Simulation summary

When the Ru solute atom at the (100) surface of copper (Cu) in Fm-3m ((9 -1 1) vicinal slab, no reconstruction, steps ∥ [011], terraces 11.4 Å across, 1 step-bound Ru adatom/7.6 Å of step) is calculated with GGA-PBEsol, the Ru magnetic moment is 1.5 μ_B.
When Ru_Si in pentatitanium trisilicide (Ti5Si3) in P63/mcm is calculated with r²SCAN, the Ru magnetic moment is 0.0 μ_B, the defect relaxation volume is 1.9 Å³, the shortest ruthenium-titanium distance is 2.58 Å and the shortest ruthenium-silicon distance is 2.81 Å.